Calculated properties

Calculations on an O atom (bonded to 1 In, 1 Ga and 1 Zn; 3.79 Å from the defect) at an O vacancy (charge 0; the missing O was bonded to 1 Ga and 2 Zn; nearest metals Ga at 1.6 Å, Zn at 1.7 Å, Zn at 2.1 Å, Zn at 2.9 Å and Ga at 3.0 Å) in low-density non-crystalline InGaZnO₄ (mass density 5.24 g/cm³) with DFT-r2SCAN (remark: not checked against measurements; a learned potential made the glass; includes a lasting rearrangement of the glass; with the core hole its sign may differ) yield an initial-state O 1s core-level shift (CLS) from the mean O binding energy in the defect-free film of 0.14 eV and an O 1s binding energy shift in the initial-state approximation, relative to the same atom without the defect of 0.38 eV.
Calculations on an O atom (bonded to 2 In and 1 Ga; 3.95 Å from the defect) at interstitial H (charge +1; as a hydroxyl; nearest metals In at 2.4 Å, In at 2.6 Å, Ga at 2.7 Å, In at 3.1 Å and In at 3.3 Å) in amorphous In-Ga-Zn oxide (In:Ga:Zn = 2:2:1) with DFT-r2SCAN (remark: not checked against measurements; a learned potential made the glass; includes a lasting rearrangement of the glass; without the cell's charged background, about 0.2 eV higher per unit of positive charge; with the core hole its sign may differ) yield an initial-state O 1s core-level shift (CLS) from the mean O binding energy in the defect-free film of 0.04 eV and an O 1s binding energy shift in the initial-state approximation, relative to the same atom without the defect of 0.14 eV.
With DFT-r2SCAN, we obtain for an O atom (bonded to 4 In; 3.99 Å from the defect) at interstitial H (charge -1; as H on metal; nearest metals In at 1.9 Å, In at 2.3 Å, In at 2.7 Å, In at 3.2 Å and Ga at 3.4 Å) in amorphous In-Ga mixed oxide with a molar In-to-Ga ratio of 1:1 (remark: not checked against measurements; a learned potential made the glass; usually not the lowest form at this charge; without the cell's charged background, about 0.2 eV higher per unit of positive charge; with the core hole its sign may differ) an initial-state O 1s core-level shift (CLS) from the mean O binding energy in the defect-free film of 0.12 eV and an O 1s binding energy shift in the initial-state approximation, relative to the same atom without the defect of -0.05 eV.
With DFT-r2SCAN, we obtain for an O atom (bonded to 2 In and 2 Ga; 3.00 Å from the defect) at an O vacancy holding one H (charge +1; as H on metal; the missing O was bonded to 2 In and 2 Ga; nearest metals Ga at 1.8 Å, Ga at 2.0 Å, In at 2.3 Å, In at 2.4 Å and Ga at 3.4 Å) in a-In–Ga–Zn–O with cation ratio In:Ga:Zn = 4:1:1 (remark: not checked against measurements; a learned potential made the glass; without the cell's charged background, about 0.2 eV higher per unit of positive charge; with the core hole its sign may differ) an initial-state O 1s core-level shift (CLS) from the mean O binding energy in the defect-free film of 0.62 eV and an O 1s binding energy shift in the initial-state approximation, relative to the same atom without the defect of 0.22 eV.
With DFT-r2SCAN, we obtain for an O atom (bonded to 3 In and 1 Ga; 3.78 Å from the defect) at an O vacancy holding two H (charge +2; as one H on metal and a hydroxyl; the missing O was bonded to 3 In; nearest metals In at 1.8 Å, In at 2.2 Å, In at 2.3 Å, In at 3.7 Å and In at 3.7 Å) in amorphous In-Ga oxide (In:Ga = 3:1) (remark: not checked against measurements; a learned potential made the glass; without the cell's charged background, about 0.2 eV higher per unit of positive charge; with the core hole its sign may differ) an initial-state O 1s core-level shift (CLS) from the mean O binding energy in the defect-free film of 0.17 eV and an O 1s binding energy shift in the initial-state approximation, relative to the same atom without the defect of 0.03 eV.
Calculations on an O atom (bonded to 3 Ga; to 1 In and 2 Ga without the defect; 2.70 Å from the defect) at interstitial H (charge -1; as a hydroxyl; nearest metals Ga at 2.4 Å, Ga at 2.7 Å, In at 2.7 Å, Ga at 2.9 Å and Ga at 3.6 Å) in amorphous In-Ga mixed oxide with a molar In-to-Ga ratio of 1:5 with DFT-r2SCAN (remark: not checked against measurements; a learned potential made the glass; metals trap two of the electrons, and in HSE06 such forms are almost never as stable as charge +1; includes a lasting rearrangement of the glass; without the cell's charged background, about 0.2 eV higher per unit of positive charge; with the core hole its sign may differ) yield an initial-state O 1s core-level shift (CLS) from the mean O binding energy in the defect-free film of -0.47 eV and an O 1s binding energy shift in the initial-state approximation, relative to the same atom without the defect of -0.42 eV.
Calculations on an O atom (bonded to 3 In and 1 Zn; 3.10 Å from the defect) at an O vacancy (charge +2; the missing O was bonded to 4 In; nearest metals In at 2.1 Å, In at 2.2 Å, In at 2.3 Å, In at 2.3 Å and In at 3.4 Å) in amorphous In-Zn oxide (In:Zn = 5:1) with DFT-r2SCAN (remark: not checked against measurements; a learned potential made the glass; includes a lasting rearrangement of the glass; without the cell's charged background, about 0.2 eV higher per unit of positive charge; with the core hole its sign may differ) yield an initial-state O 1s core-level shift (CLS) from the mean O binding energy in the defect-free film of -0.27 eV and an O 1s binding energy shift in the initial-state approximation, relative to the same atom without the defect of -0.15 eV.
Calculations on an O atom (bonded to 3 Ga; 3.39 Å from the defect) (the lower in shift of 2 such) at an O vacancy (charge 0; the missing O was bonded to 3 Ga; nearest metals Ga at 1.7 Å, Ga at 1.9 Å, Ga at 3.1 Å, Ga at 3.2 Å and Ga at 3.7 Å) in amorphous Ga₂O₃ (a-Ga₂O₃) with DFT-r2SCAN (remark: not checked against measurements; a learned potential made the glass; includes a lasting rearrangement of the glass; with the core hole its sign may differ) yield an initial-state O 1s core-level shift (CLS) from the mean O binding energy in the defect-free film of -0.45 eV and an O 1s binding energy shift in the initial-state approximation, relative to the same atom without the defect of 0.08 eV.
With DFT-r2SCAN, we obtain for an O atom (bonded to 2 In and 2 Zn; 3.81 Å from the defect) at interstitial H (charge +1; as a hydroxyl; nearest metals Zn at 2.4 Å, Zn at 2.6 Å, Zn at 2.6 Å, In at 2.7 Å and In at 2.8 Å) in amorphous In-Zn mixed oxide with a molar In-to-Zn ratio of 1:2 (remark: not checked against measurements; a learned potential made the glass; without the cell's charged background, about 0.2 eV higher per unit of positive charge; with the core hole its sign may differ) an initial-state O 1s core-level shift (CLS) from the mean O binding energy in the defect-free film of 0.55 eV and an O 1s binding energy shift in the initial-state approximation, relative to the same atom without the defect of 0.12 eV.
Calculations on an O atom (bonded to 1 In and 4 Zn; 2.91 Å from the defect) at an O vacancy holding two H (charge +2; as one H on metal and a hydroxyl; the missing O was bonded to 1 In and 3 Zn; nearest metals Zn at 2.0 Å, Zn at 2.3 Å, Zn at 2.4 Å, In at 2.4 Å and Zn at 3.2 Å) in amorphous In-Zn mixed oxide with a molar In-to-Zn ratio of 1:3 with DFT-r2SCAN (remark: not checked against measurements; a learned potential made the glass; without the cell's charged background, about 0.2 eV higher per unit of positive charge; with the core hole its sign may differ) yield an initial-state O 1s core-level shift (CLS) from the mean O binding energy in the defect-free film of 0.64 eV and an O 1s binding energy shift in the initial-state approximation, relative to the same atom without the defect of 0.31 eV.
Calculations on an O atom (bonded to 4 In; to 3 In without the defect; 2.99 Å from the defect) at interstitial H (charge -1; as a hydroxyl; nearest metals In at 2.6 Å, In at 2.6 Å, In at 2.6 Å, In at 2.7 Å and In at 3.4 Å) in a-In–Ga–Zn–O with cation ratio In:Ga:Zn = 10:1:1 with DFT-r2SCAN (remark: not checked against measurements; a learned potential made the glass; it may ionize in a larger cell; metals trap two of the electrons, and in HSE06 such forms are almost never as stable as charge +1; without the cell's charged background, about 0.2 eV higher per unit of positive charge; with the core hole its sign may differ) yield an initial-state O 1s core-level shift (CLS) from the mean O binding energy in the defect-free film of 0.00 eV and an O 1s binding energy shift in the initial-state approximation, relative to the same atom without the defect of 0.08 eV.
Calculations on an O atom (bonded to 2 In and 1 Ga; 2.81 Å from the defect) at an O vacancy (charge 0; the missing O was bonded to 4 In; nearest metals In at 1.7 Å, In at 2.1 Å, In at 2.2 Å, In at 2.4 Å and Ga at 3.4 Å) in amorphous In-Ga-Zn oxide (In:Ga:Zn = 3:1:2) with DFT-r2SCAN (remark: not checked against measurements; a learned potential made the glass; includes a lasting rearrangement of the glass; with the core hole its sign may differ) yield an initial-state O 1s core-level shift (CLS) from the mean O binding energy in the defect-free film of 0.44 eV and an O 1s binding energy shift in the initial-state approximation, relative to the same atom without the defect of -0.01 eV.
With DFT-r2SCAN, we obtain for an O atom (bonded to 3 In; 3.04 Å from the defect) at an O vacancy (charge +2; the missing O was bonded to 4 In; nearest metals In at 2.1 Å, In at 2.2 Å, In at 2.9 Å, In at 3.0 Å and In at 3.9 Å) in amorphous In₂O₃ (a-In₂O₃) (remark: not checked against measurements; a learned potential made the glass; without the cell's charged background, about 0.2 eV higher per unit of positive charge; with the core hole its sign may differ) an initial-state O 1s core-level shift (CLS) from the mean O binding energy in the defect-free film of 0.07 eV and an O 1s binding energy shift in the initial-state approximation, relative to the same atom without the defect of 0.13 eV.
Calculations on an O atom (bonded to 3 Ga; 2.26 Å from the defect) at an O vacancy holding two H (charge +2; as one H on metal and a hydroxyl; the missing O was bonded to 1 In and 2 Ga; nearest metals Ga at 2.0 Å, In at 2.0 Å, Ga at 2.5 Å, Zn at 3.5 Å and Ga at 3.5 Å) in a-In–Ga–Zn–O with cation ratio In:Ga:Zn = 2:3:1 with DFT-r2SCAN (remark: not checked against measurements; a learned potential made the glass; without the cell's charged background, about 0.2 eV higher per unit of positive charge; with the core hole its sign may differ) yield an initial-state O 1s core-level shift (CLS) from the mean O binding energy in the defect-free film of -0.22 eV and an O 1s binding energy shift in the initial-state approximation, relative to the same atom without the defect of 0.51 eV.
Calculations on an O atom (bonded to 4 In; 2.43 Å from the defect) at an O vacancy holding one H (charge -1; as H on metal; the missing O was bonded to 3 In; nearest metals In at 1.4 Å, In at 2.1 Å, In at 2.3 Å, Zn at 2.9 Å and Zn at 3.3 Å) in a-In–Ga–Zn–O with cation ratio In:Ga:Zn = 4:2:3 with DFT-r2SCAN (remark: not checked against measurements; a learned potential made the glass; it may ionize in a larger cell; metals trap two of the electrons, and in HSE06 such forms are almost never as stable as charge +1; without the cell's charged background, about 0.2 eV higher per unit of positive charge; with the core hole its sign may differ) yield an initial-state O 1s core-level shift (CLS) from the mean O binding energy in the defect-free film of 0.24 eV and an O 1s binding energy shift in the initial-state approximation, relative to the same atom without the defect of -0.11 eV.
With DFT-r2SCAN, we obtain for an O atom (bonded to 3 In; to 2 In and 1 Zn without the defect; 1.68 Å from the defect) at an O vacancy (charge +2; the missing O was bonded to 4 In; nearest metals In at 2.1 Å, In at 2.3 Å, In at 2.3 Å, In at 2.6 Å and Zn at 3.0 Å) in amorphous In-Zn mixed oxide with a molar In-to-Zn ratio of 1:1 (remark: not checked against measurements; a learned potential made the glass; without the cell's charged background, about 0.2 eV higher per unit of positive charge; with the core hole its sign may differ) an initial-state O 1s core-level shift (CLS) from the mean O binding energy in the defect-free film of -0.13 eV and an O 1s binding energy shift in the initial-state approximation, relative to the same atom without the defect of 0.41 eV.
Calculations on an O atom (bonded to 3 In and 1 Zn; 3.78 Å from the defect) at an O vacancy holding two H (charge 0; as two H on metals; the missing O was bonded to 2 In and 2 Zn; nearest metals In at 2.1 Å, Zn at 2.2 Å, Zn at 2.3 Å, In at 2.3 Å and Zn at 3.3 Å) in amorphous In-Zn mixed oxide with a molar In-to-Zn ratio of 2:1 with DFT-r2SCAN (remark: not checked against measurements; a learned potential made the glass; with the core hole its sign may differ) yield an initial-state O 1s core-level shift (CLS) from the mean O binding energy in the defect-free film of -0.02 eV and an O 1s binding energy shift in the initial-state approximation, relative to the same atom without the defect of 0.09 eV.
Calculations on an O atom (bonded to 2 In and 1 Zn; 2.98 Å from the defect) at interstitial H (charge -1; as a hydroxyl; nearest metals Zn at 2.3 Å, Ga at 2.5 Å, Ga at 2.5 Å, Zn at 2.6 Å and Zn at 2.8 Å) in a-In–Ga–Zn–O with cation ratio In:Ga:Zn = 2:1:2 with DFT-r2SCAN (remark: not checked against measurements; a learned potential made the glass; metals trap two of the electrons, and in HSE06 such forms are almost never as stable as charge +1; without the cell's charged background, about 0.2 eV higher per unit of positive charge; with the core hole its sign may differ) yield an initial-state O 1s core-level shift (CLS) from the mean O binding energy in the defect-free film of -0.16 eV and an O 1s binding energy shift in the initial-state approximation, relative to the same atom without the defect of -0.17 eV.
Calculations on an O atom (bonded to 1 In and 3 Zn; 2.93 Å from the defect) at an O vacancy (charge 0; the missing O was bonded to 1 In, 1 Ga and 1 Zn; nearest metals Zn at 1.5 Å, Ga at 1.7 Å, In at 2.1 Å, Ga at 2.9 Å and Zn at 3.5 Å) in a-In–Ga–Zn–O with cation ratio In:Ga:Zn = 2:1:1 with DFT-r2SCAN (remark: not checked against measurements; a learned potential made the glass; with the core hole its sign may differ) yield an initial-state O 1s core-level shift (CLS) from the mean O binding energy in the defect-free film of 0.03 eV and an O 1s binding energy shift in the initial-state approximation, relative to the same atom without the defect of 0.01 eV.
Calculations on an O atom (bonded to 1 In and 3 Zn; 3.31 Å from the defect) at an O vacancy holding one H (charge -1; as H on metal; the missing O was bonded to 2 In, 1 Ga and 1 Zn; nearest metals Ga at 1.8 Å, In at 1.9 Å, Zn at 2.6 Å, In at 3.0 Å and Ga at 3.6 Å) in a-In–Ga–Zn–O with cation ratio In:Ga:Zn = 1:3:2 with DFT-r2SCAN (remark: not checked against measurements; a learned potential made the glass; it may ionize in a larger cell; metals trap two of the electrons, and in HSE06 such forms are almost never as stable as charge +1; without the cell's charged background, about 0.2 eV higher per unit of positive charge; with the core hole its sign may differ) yield an initial-state O 1s core-level shift (CLS) from the mean O binding energy in the defect-free film of -0.13 eV and an O 1s binding energy shift in the initial-state approximation, relative to the same atom without the defect of 0.36 eV.
With DFT-r2SCAN, we obtain for an O atom (bonded to 3 In and 1 Ga; 3.55 Å from the defect) at interstitial H (charge +1; as a hydroxyl; nearest metals Ga at 2.4 Å, In at 2.7 Å, Ga at 2.8 Å, Ga at 3.0 Å and In at 3.2 Å) in amorphous In-Ga mixed oxide with a molar In-to-Ga ratio of 2:1 (remark: not checked against measurements; a learned potential made the glass; without the cell's charged background, about 0.2 eV higher per unit of positive charge; with the core hole its sign may differ) an initial-state O 1s core-level shift (CLS) from the mean O binding energy in the defect-free film of 0.13 eV and an O 1s binding energy shift in the initial-state approximation, relative to the same atom without the defect of 0.06 eV.
With DFT-r2SCAN, we obtain for an O atom (bonded to 4 Zn; 3.42 Å from the defect) at an O vacancy (charge 0; the missing O was bonded to 1 In and 3 Zn; nearest metals Zn at 1.7 Å, Zn at 1.8 Å, Zn at 2.1 Å, In at 2.2 Å and Zn at 2.9 Å) in amorphous In-Zn mixed oxide with a molar In-to-Zn ratio of 1:5 (remark: not checked against measurements; a learned potential made the glass; it may ionize in a larger cell; with the core hole its sign may differ) an initial-state O 1s core-level shift (CLS) from the mean O binding energy in the defect-free film of -0.23 eV and an O 1s binding energy shift in the initial-state approximation, relative to the same atom without the defect of -0.02 eV.
Calculations on an O atom (bonded to 3 In; to 4 In without the defect; 3.38 Å from the defect) at an O vacancy holding one H (charge -1; as H on metal; the missing O was bonded to 2 In and 2 Ga; nearest metals In at 2.0 Å, In at 2.3 Å, Ga at 2.3 Å, Ga at 2.3 Å and In at 2.9 Å) in amorphous In-Ga-Zn oxide (In:Ga:Zn = 3:2:1) with DFT-r2SCAN (remark: not checked against measurements; a learned potential made the glass; it may ionize in a larger cell; metals trap two of the electrons, and in HSE06 such forms are almost never as stable as charge +1; without the cell's charged background, about 0.2 eV higher per unit of positive charge; with the core hole its sign may differ) yield an initial-state O 1s core-level shift (CLS) from the mean O binding energy in the defect-free film of -0.32 eV and an O 1s binding energy shift in the initial-state approximation, relative to the same atom without the defect of -0.18 eV.
With DFT-r2SCAN, we obtain for an O atom (bonded to 1 Ga and 3 Zn; 2.92 Å from the defect) at an O vacancy holding two H (charge 0; as two H on metals; the missing O was bonded to 2 Ga and 1 Zn; nearest metals Ga at 1.8 Å, Zn at 2.0 Å, Zn at 2.5 Å, Zn at 2.6 Å and Zn at 3.5 Å) in amorphous Ga-Zn mixed oxide with a molar Ga-to-Zn ratio of 1:2 (remark: not checked against measurements; a learned potential made the glass; includes a lasting rearrangement of the glass; with the core hole its sign may differ) an initial-state O 1s core-level shift (CLS) from the mean O binding energy in the defect-free film of 0.31 eV and an O 1s binding energy shift in the initial-state approximation, relative to the same atom without the defect of -0.17 eV.